Simulation summary

α-aluminum(III) oxide in No. 167, pair made of C at the Al position and the Al vacancy, charge -1, spin 1/2, about C1 symmetry, nucleus: O with 3 Al at 1.87 to 1.94 Å, with the most spin | HSE06 | net p spin on the atom (in its PAW sphere): 0.643 electrons
bare C54-phase TiSi2(001), reaction MoCp2H2 → MoH(C5H5)2* + H* (MoCp2H2 = bis(cyclopentadienyl)dihydridomolybdenum), A = 1.57 nm², P = 10 Pa | transition-state theory on optB88-vdW//r2SCAN+rVV10 (remark: r2SCAN+rVV10 missed its lab check on sticking probabilities; a higher saddle may lie on the way; the slab has a lower form) | log10 of the reaction probability per collision (250 °C): 0.0
the reaction SiHN(C(CH3)(NCH3))(CH3)* → Me-amd* + SiH* on Si-terminated NiSi2(111), Me-amd: N,N'-dimethylacetamidinate | r2SCAN+rVV10//rev-vdW-DF2 (remark: the same calculation in rev-vdW-DF2 missed its lab check; the barrier may be too low, as DFT didn't follow the whole path) | activation barrier from the adsorbed reactant: 0.86 eV
Pt in Fm-3m, Te on Pt's site at the coherent twin boundary on (111) | r²SCAN (remark: this method missed its lab check) | change in the fault energy per 1% of sites (estimated for a dilute random solution): -6.4 mJ/m²